Calculated properties

BLYP predicts that the barium tantalum oxide Ba₂TaO₄ (space group No. 139) (at 2 GPa) has a volume per atom of 16.6 Å³/atom. HSE06 predicts that TaMo₅ intermetallic (space group No. 65) (+2% biaxial strain in the (001) plane) has a volume per atom of 16.1 Å³/atom.